Simulation summary

formula & system & theory & remark & result \\
\hline
low-density amorphous structure of InGaZnO$_4$ at 4.75 grams per cubic centimetre & O atom (bonded to 1 In and 2 Zn; to 2 In and 2 Zn without the defect; 2.21 Å from the defect) at interstitial H (charge -1; as a hydroxyl; nearest metals In at 2.5 Å, Zn at 2.6 Å, In at 2.8 Å, Zn at 2.8 Å and Zn at 2.8 Å) & DFT-r2SCAN & such values missed their lab check; a learned potential made the glass; metals trap two of the electrons, and in HSE06 such forms are almost never as stable as charge +1; includes a lasting rearrangement of the glass & ¹⁷O quadrupole coupling constant (C_Q) -3.56 MHz; electric-field-gradient (EFG) asymmetry η 0.69 \\
amorphous In-Ga-Zn oxide (In:Ga:Zn = 2:2:1) & O atom (bonded to 1 In and 2 Ga at 1.80 to 2.19 Å), defect-free, quenched sample 5 & LAK on r2SCAN geometries & such values missed their lab check; a learned potential made the glass & ¹⁷O quadrupole coupling constant (C_Q) 4.81 MHz \\
amorphous In-Ga-Zn oxide (In:Ga:Zn = 5:1:6) & O atom (bonded to 1 In and 3 Zn at 1.96 to 2.17 Å), defect-free, quenched sample 2 & LAK on r2SCAN geometries & such values missed their lab check; a learned potential made the glass & ¹⁷O quadrupole coupling constant (C_Q) -1.16 MHz \\
amorphous In-Ga oxide (In:Ga = 3:1) & O atom (bonded to 2 In and 1 Ga; 3.51 Å from the defect) at an O vacancy (charge +2; the missing O was bonded to 1 In and 2 Ga; nearest metals Ga at 2.0 Å, Ga at 2.1 Å, In at 2.2 Å, Ga at 3.2 Å and In at 3.2 Å) & LAK on r2SCAN geometries & such values missed their lab check; a learned potential made the glass & ¹⁷O quadrupole coupling constant (C_Q) 3.89 MHz \\
a-InZnO (In:Zn = 1:5) & O atom (bonded to 4 Zn at 1.94 to 2.01 Å), defect-free, quenched sample 2 & HSE06 on r2SCAN geometries & such values missed their lab check; a learned potential made the glass & ¹⁷O quadrupole coupling constant (C_Q) 1.57 MHz \\
non-crystalline In–Ga–Zn oxide with [In]:[Ga]:[Zn] = 4:1:1 & O atom (bonded to 2 In, 1 Ga and 1 Zn; 3.04 Å from the defect) at an O vacancy holding one H (charge -1; as H on metal; the missing O was bonded to 2 In, 1 Ga and 1 Zn; nearest metals Zn at 1.8 Å, In at 1.8 Å, Zn at 2.5 Å, In at 2.7 Å and In at 3.5 Å) & LAK on r2SCAN geometries & such values missed their lab check; a learned potential made the glass; it may ionize in a larger cell; metals trap two of the electrons, and in HSE06 such forms are almost never as stable as charge +1 & ¹⁷O quadrupole coupling constant (C_Q) 2.10 MHz \\
a-InGaO (In:Ga = 1:5) & O atom (bonded to 3 Ga; 2.44 Å from the defect) at an O vacancy holding one H (charge +1; as H on metal; the missing O was bonded to 3 Ga; nearest metals Ga at 2.0 Å, Ga at 2.2 Å, Ga at 2.7 Å, Ga at 3.0 Å and Ga at 3.3 Å) & HSE06 on r2SCAN geometries & such values missed their lab check; a learned potential made the glass; includes a lasting rearrangement of the glass & ¹⁷O quadrupole coupling constant (C_Q) 5.47 MHz \\
non-crystalline In–Ga–Zn oxide with [In]:[Ga]:[Zn] = 10:1:1 & O atom (bonded to 3 In at 2.10 to 2.15 Å) (the lower in coupling of 2 such), defect-free, quenched sample 2 & r2SCAN with semicore states & such values missed their lab check; a learned potential made the glass & ¹⁷O quadrupole coupling constant (C_Q) 2.11 MHz \\
non-crystalline In–Ga–Zn oxide with [In]:[Ga]:[Zn] = 1:1:4 & O atom (bonded to 1 In, 1 Ga and 1 Zn; 2.91 Å from the defect) at interstitial H (charge -1; as H on metal; nearest metals Ga at 1.5 Å, Ga at 2.3 Å, Zn at 2.5 Å, Zn at 3.0 Å and Ga at 3.1 Å) & LAK on r2SCAN geometries & such values missed their lab check; a learned potential made the glass; usually not the lowest form at this charge & ¹⁷O quadrupole coupling constant (C_Q) 5.42 MHz \\
a-InZnO (In:Zn = 2:1) & O atom (bonded to 3 In and 1 Zn; 3.29 Å from the defect) at an O vacancy holding one H (charge -1; as H on metal; the missing O was bonded to 3 In and 1 Zn; nearest metals Zn at 1.8 Å, In at 1.8 Å, In at 2.2 Å, Zn at 2.9 Å and In at 3.2 Å) & HSE06 on r2SCAN geometries & such values missed their lab check; a learned potential made the glass; it may ionize in a larger cell; metals trap two of the electrons, and in HSE06 such forms are almost never as stable as charge +1 & ¹⁷O quadrupole coupling constant (C_Q) -1.19 MHz \\
non-crystalline In–Ga–Zn oxide with [In]:[Ga]:[Zn] = 3:1:1 & O atom (bonded to 2 In and 1 Ga at 1.83 to 2.12 Å), defect-free, quenched sample 3 & HSE06 on r2SCAN geometries & such values missed their lab check; a learned potential made the glass & ¹⁷O quadrupole coupling constant (C_Q) 4.75 MHz \\
amorphous In-Ga-Zn oxide (In:Ga:Zn = 4:2:3) & O atom (bonded to 2 In, 1 Ga and 1 Zn; 3.07 Å from the defect) at an O vacancy holding two H (charge +2; as one H on metal and a hydroxyl; the missing O was bonded to 3 In; nearest metals In at 2.1 Å, In at 2.5 Å, Zn at 2.8 Å, In at 2.9 Å and Zn at 3.4 Å) & LAK on r2SCAN geometries & such values missed their lab check; a learned potential made the glass & ¹⁷O quadrupole coupling constant (C_Q) 2.57 MHz \\
non-crystalline In–Ga–Zn oxide with [In]:[Ga]:[Zn] = 1:2:1 & O atom (bonded to 1 In, 1 Ga and 2 Zn; to 1 Ga and 2 Zn without the defect; 3.64 Å from the defect) at interstitial H (charge +1; as a hydroxyl; nearest metals Zn at 2.4 Å, In at 2.6 Å, In at 2.6 Å, Ga at 2.9 Å and Ga at 3.0 Å) & LAK on r2SCAN geometries & such values missed their lab check; a learned potential made the glass & ¹⁷O quadrupole coupling constant (C_Q) 3.39 MHz \\
a-InZnO (In:Zn = 1:3) & O atom (bonded to 2 In and 2 Zn; 2.84 Å from the defect) at an O vacancy holding one H (charge +1; as H on metal; the missing O was bonded to 4 Zn; nearest metals Zn at 1.7 Å, Zn at 2.0 Å, Zn at 2.4 Å, Zn at 2.6 Å and Zn at 3.4 Å) & DFT-r2SCAN & such values missed their lab check; a learned potential made the glass; includes a lasting rearrangement of the glass & ¹⁷O quadrupole coupling constant (C_Q) -2.87 MHz; electric-field-gradient (EFG) asymmetry η 0.25 \\
non-crystalline In–Ga–Zn oxide with [In]:[Ga]:[Zn] = 1:4:1 & O atom (bonded to 3 Ga and 1 Zn; to 2 Ga and 2 Zn without the defect; 3.97 Å from the defect) at an O vacancy holding one H (charge -1; as H on metal; the missing O was bonded to 3 Ga; nearest metals Ga at 1.8 Å, Ga at 2.0 Å, Ga at 2.3 Å, In at 2.8 Å and Ga at 2.9 Å) & HSE06 on r2SCAN geometries & such values missed their lab check; a learned potential made the glass; metals trap two of the electrons, and in HSE06 such forms are almost never as stable as charge +1; includes a lasting rearrangement of the glass & ¹⁷O quadrupole coupling constant (C_Q) -3.51 MHz \\
amorphous In-Ga-Zn oxide (In:Ga:Zn = 2:1:1) & O atom (bonded to 2 Ga and 2 Zn; 2.69 Å from the defect) at an O vacancy (charge 0; the missing O was bonded to 1 In and 2 Ga; nearest metals In at 1.5 Å, Ga at 1.7 Å, Ga at 2.8 Å, Zn at 3.2 Å and Zn at 3.3 Å) & DFT-r2SCAN & such values missed their lab check; a learned potential made the glass & ¹⁷O quadrupole coupling constant (C_Q) -4.16 MHz; electric-field-gradient (EFG) asymmetry η 0.34 \\
non-crystalline In–Ga–Zn oxide with [In]:[Ga]:[Zn] = 3:1:2 & O atom (bonded to 1 In, 2 Ga and 1 Zn; 2.94 Å from the defect) at an O vacancy holding one H (charge -1; as H on metal; the missing O was bonded to 2 In, 1 Ga and 1 Zn; nearest metals Zn at 1.9 Å, Ga at 2.0 Å, In at 2.1 Å, In at 2.4 Å and Ga at 3.4 Å) & HSE06 on r2SCAN geometries & such values missed their lab check; a learned potential made the glass; it may ionize in a larger cell; metals trap two of the electrons, and in HSE06 such forms are almost never as stable as charge +1 & ¹⁷O quadrupole coupling constant (C_Q) 2.64 MHz \\
a-InGaO (In:Ga = 1:1) & O atom (bonded to 2 In and 2 Ga; 2.74 Å from the defect) at interstitial H (charge -1; as H on metal; nearest metals In at 1.9 Å, In at 2.3 Å, In at 2.7 Å, In at 3.2 Å and Ga at 3.4 Å) & HSE06 on r2SCAN geometries & such values missed their lab check; a learned potential made the glass; usually not the lowest form at this charge & ¹⁷O quadrupole coupling constant (C_Q) -2.33 MHz \\
non-crystalline In–Ga–Zn oxide with [In]:[Ga]:[Zn] = 1:1:2 & O atom (bonded to 2 Ga and 2 Zn; to 2 Ga and 1 Zn without the defect; 3.24 Å from the defect) at an O vacancy (charge 0; the missing O was bonded to 1 In and 2 Ga; nearest metals Ga at 1.5 Å, Ga at 1.6 Å, In at 2.3 Å, Zn at 3.1 Å and Ga at 3.4 Å) & DFT-r2SCAN & such values missed their lab check; a learned potential made the glass & ¹⁷O quadrupole coupling constant (C_Q) 3.16 MHz; electric-field-gradient (EFG) asymmetry η 0.66 \\
non-crystalline In–Ga–Zn oxide with [In]:[Ga]:[Zn] = 1:3:2 & O atom (bonded to 1 Ga and 2 Zn; 3.61 Å from the defect) at interstitial H (charge +1; as a hydroxyl; nearest metals Zn at 2.4 Å, Zn at 2.5 Å, Ga at 2.6 Å, Zn at 2.7 Å and In at 2.7 Å) & DFT-r2SCAN & such values missed their lab check; a learned potential made the glass & ¹⁷O quadrupole coupling constant (C_Q) 5.49 MHz; electric-field-gradient (EFG) asymmetry η 0.72 \\
glassy Ga$_2$O$_3$ & O atom (bonded to 3 Ga at 1.83 to 1.95 Å) (the higher in coupling of 2 such), defect-free, quenched sample 1 & HSE06 on r2SCAN geometries & such values missed their lab check; a learned potential made the glass & ¹⁷O quadrupole coupling constant (C_Q) 4.57 MHz \\
a-InGaO (In:Ga = 1:2) & O atom (bonded to 3 Ga at 1.88 to 1.96 Å), defect-free, quenched sample 1 & DFT-r2SCAN & such values missed their lab check; a learned potential made the glass & ¹⁷O quadrupole coupling constant (C_Q) 6.12 MHz; electric-field-gradient (EFG) asymmetry η 0.36 \\
a-InZnO (In:Zn = 1:1) & O atom (bonded to 1 In and 3 Zn; 3.17 Å from the defect) at an O vacancy (charge 0; the missing O was bonded to 2 In and 2 Zn; nearest metals Zn at 1.6 Å, In at 2.0 Å, Zn at 2.1 Å, In at 2.3 Å and Zn at 3.4 Å) & LAK on r2SCAN geometries & such values missed their lab check; a learned potential made the glass; it may ionize in a larger cell & ¹⁷O quadrupole coupling constant (C_Q) -1.68 MHz \\
amorphous In-Ga-Zn oxide (In:Ga:Zn = 2:1:2) & O atom (bonded to 1 In, 1 Ga and 1 Zn at 1.84 to 2.19 Å), defect-free, quenched sample 1 & r2SCAN with semicore states & such values missed their lab check; a learned potential made the glass & ¹⁷O quadrupole coupling constant (C_Q) -4.03 MHz \\